| Crystal | Case | Theory | Remark | Harmonic frequency ω [cm^-1] |
|---|---|---|---|---|
| low-cristobalite SiO₂(101) (single-silanol coverage: 4.9 nm⁻²) | band of the Si-O stretch of O bonded to Hf and Si (mixed with the O-C stretch of CH2 bonded to C and O; one mode per cell) at the reacting site after the step O-H* + Hf(OEt)4 → O-Hf(OEt)3* + EtOH, cell area 1.6 nm² | r²SCAN+rVV10 | such values missed their lab check in r2SCAN+rVV10; the product may have lower forms | 1061 |